NbPd6Cu (space group Amm2, orthorhombic), +3% biaxial strain in the (010) plane by PET-OMAD-S (machine-learned potential) → total energy per atom referenced to zero strain 25.25 meV per atom, direction-averaged in-plane stress σ_ip (positive for tension) 8.989 GPa
Mg3MnO4 (space group Pmmm, orthorhombic), -1.6% biaxial strain in the (010) plane by PET-OMat-S (machine-learned potential) → total energy per atom referenced to zero strain 4.577 meV per atom, direction-averaged in-plane stress σ_ip (positive for tension) -4.735 GPa
GaAl3P2Sb2 (space group Cm, monoclinic), +1% biaxial strain in the (001) plane by PET-OMat-S (machine-learned potential) → total energy per atom referenced to zero strain 1.737 meV per atom, direction-averaged in-plane stress σ_ip (positive for tension) 1.071 GPa
MoO3 (molybdenum(VI) oxide) (space group Cmcm, orthorhombic), -1.6% biaxial strain in the (100) plane by rev-vdW-DF2 → total energy per atom referenced to zero strain 4.497 meV per atom, direction-averaged in-plane stress σ_ip (positive for tension) -3.157 GPa
WFeRu6 (space group P4/mmm, tetragonal), +1.12% shear strain between [001] and [110] by PET-OMat-S (machine-learned potential) (remark: not the ground state) → total energy per atom referenced to zero strain 1.026 meV per atom, shear component of the stress tensor 2.134 GPa
GeSi5 (space group C222, orthorhombic), +3% biaxial strain in the (001) plane, other dimensions held by GGA-PBEsol → total energy per atom referenced to zero strain 22.37 meV per atom, direction-averaged in-plane stress σ_ip (positive for tension) 5.522 GPa
Ba3BiO (space group Pm-3m, cubic), +2% biaxial strain in the (111) plane by PET-OMat-S (machine-learned potential) → total energy per atom referenced to zero strain 5.191 meV per atom, direction-averaged in-plane stress σ_ip (positive for tension) 1.209 GPa
AgCuHgSnTe4 (space group I-4), +3% uniaxial strain along [100], other dimensions held by SevenNet-0 (machine-learned potential) → total energy per atom referenced to zero strain 4.429 meV per atom, axial stress under uniaxial loading (tensile positive) 1.406 GPa